First-principles data

formula; case; theory; remark; molecular adsorption energy (negative if bound) [eV]
amorphous WO3 with 4.1 OH per nm² (a model of tungsten's native oxide); "bis(ethylcyclopentadienyl)ruthenium adsorbed on a full inhibitor layer of acetic acid (bound by AcOH + OH* → C2H3O2* + H2O; 3.4 per nm²), less one molecule per cell,, 1.46 nm² cell"; optB88-vdW//r2SCAN+rVV10; "not checked against measurements; its electronic state is in doubt; one patch of a glass that a learned potential made"; -1.27